First-principles data

Calculations on In$_{9}$La$_{11}$Ni$_{4}$ [Cmmm, no. 65] with r2SCAN yield a ρ of 7.10 g/cm3, an energy relative to competing phases of -4 meV/atom, an atomisation energy per atom of 4.06 eV per atom and a total DOS at the Fermi energy of 0.61 per eV per atom. With r2SCAN+rVV10, we obtain for FeI$_{4}$Li$_{2}$ [P$\bar{4}$2m, no. 111] a ρ of 4.01 g/cm3, an energy relative to competing phases of 45 meV/atom and an atomisation energy per atom of 2.88 eV per atom. Calculations on zinc-blende mercury telluride with r2SCAN+rVV10 yield a ρ of 7.83 g/cm3, an energy relative to competing phases of -160 meV/atom, an atomisation energy per atom of 1.76 eV per atom and a total DOS at the Fermi energy of 0.00 per eV per atom. Experimentally, it has a density of 8.04 g/cm³ (coloradoite, average value) and a cohesive energy of 295 kJ/mol (heats of formation). Calculations on a (100)-oriented surface of HgIn$_{4}$Te$_{3}$ [P$\bar{4}$3m, no. 215] with r2SCAN+rVV10 yield a surface energy σ of 0.39 J/m2. Calculations on AlGa$_{14}$NiO$_{24}$ [P1, no. 1] with r2SCAN (remark: the magnetic order is undecided) yield a magnetization M of 0.07 μ_B/atom. With r2SCAN+rVV10, we obtain for InF (indium monofluoride) [Pbcm, no. 57] a calculated band gap of 0.70 eV. Calculations on YPd4 [Imma] with r2SCAN yield a ρ of 10.06 g/cm3, an energy relative to competing phases of 36 meV/atom, an atomisation energy per atom of 4.78 eV per atom and a total DOS at the Fermi energy of 0.51 per eV per atom. Calculations on an interstitial F atom (F$_\text{i}$) in Bi$_{2}$Te$_{3}$ (bismuth telluride) [C2/m, no. 12] with the study of a defect in DD-RSH-CAM (with r2SCAN+rVV10's lattice and size correction) yield a DD-RSH-CAM donor transition level below the conduction band minimum of 0.19 eV, a DD-RSH-CAM acceptor ionisation energy of the defect, measured from the valence band edge of 0.24 eV and a DD-RSH-CAM depth of the defect's deepest level from the nearer band edge of 0.19 eV. With r2SCAN, we obtain for GeNbPt [Pnma, no. 62] a magnetization M of 0.00 μ_B/atom. With HSE06, as a correction to r2SCAN+rVV10, we obtain for a (10$\bar{1}$10)-oriented surface of Na$_{2}$Pb$_{3}$S$_{4}$ [R$\bar{3}$m, no. 166] a HSE06 depth of the valence band maximum below the vacuum level of 4.56 eV and a HSE06 electron affinity of 3.05 eV. With r2SCAN, we obtain for Mo$_{2}$Ni [I4/mmm, no. 139] an average volume per atom of 13.9 Å3/atom. With r2SCAN+rVV10, we obtain for BaCu2Te2 [Pnma] an average volume per atom of 25.5 Å3/atom.